Simulation summary

## Zr3Au (Pm-3n), on the lattice of Ti3Au
HSE06 results
calculated band gap: 0.00 eV

## orthorhombic Cr₃Ir₂PdZr₆ (Cmmm, orthorhombic)
HSE06 results
formation energy: -0.33 eV per atom

## trigonal Al₂Mg₂S₃Te₂ (P3̄m1, trigonal)
vdW-DF-cx results
volume: 23.8 Å³ per atom

## CsBeP (P-6m2)
PET-MAD-S 1.6 (machine-learned potential) results
shear modulus (Hill average): 34.21 GPa
Young's modulus (Hill average): 81.95 GPa
elastic constant C11: 118.2 GPa
elastic constant C12: 21.33 GPa
elastic constant C13: 10.68 GPa
elastic constant C33: 90.26 GPa

## CaMg2CdO4 (Cmmm)
LDA results
remark: doubtful: it includes the strain energy of another functional's geometry
formation energy: -2.58 eV per atom

## hexagonal Pd₅Ru (P6̄2m, hexagonal)
N12 results
calculated band gap: 0.00 eV

## monoclinic ordered ZnS₀.₆Te₀.₄ (C2, monoclinic), -3% strain applied along the [010] axis
HSE06 results
remark: without LO-TO splitting
highest zone-center phonon: 308 cm⁻¹

## tetragonal FeIr₂Rh (I4̄m2, tetragonal), under 6 GPa
HISS results
density of states within about 0.2 eV of the Fermi level: 0.393 states/eV per atom
spin polarisation near the Fermi level: 8.30 %
largest spin moment on one atom: 3.650 μB

## In4AlSb5 (I-4)
SevenNet-0 (machine-learned potential) results
volume: 35.3 Å³ per atom

## rhombohedral N₄Sc₅ (R3̄m, rhombohedral)
r2SCAN+D3(BJ) results
lowest optical phonon at the zone centre (negative if imaginary): 97.14 cm⁻¹

## monoclinic Ga₂SSeTe (Cm, monoclinic)
LDA results
volume: 24.9 Å³ per atom

## monoclinic Cl₃Sn (C2/m, monoclinic), under 4 GPa
r2SCAN+D3(BJ) results
remark: doubtful: the cells may differ in a second way, such as a distortion that only some of them made, so their differences needn't come from the stated change
density: 3.764 g/cm³
mean distance to the nearest neighbour: 2.339 Å
shortest distance from Cl to its first shell of neighbours: 2.312 Å
longest distance from Cl to its first shell of neighbours: 2.420 Å
change in volume: -27.66 %

## anti-ReO3-type NNa₃
PBEsol results
formation energy: 0.21 eV per atom

## rhombohedral CGe₂Pb₂Sn₃ (R3m, rhombohedral)
rev-vdW-DF2 results
formation energy: 0.50 eV per atom

## monoclinic ordered Al₀.₄Sc₀.₆N (C2/m, monoclinic)
PET-MAD-S 1.6 (machine-learned potential) results
lowest optical phonon at the zone centre (negative if imaginary): 161.3 cm⁻¹

## tetragonal Ir₅Ni (P4/mmm, tetragonal), under biaxial strain of +2% in the (110) plane, other dimensions fixed
r2SCAN results
density of states within about 0.2 eV of the Fermi level: 1.040 states/eV per atom
energy relative to the unstrained cell: 25.20 meV/atom
mean in-plane stress, positive in tension: 14.00 GPa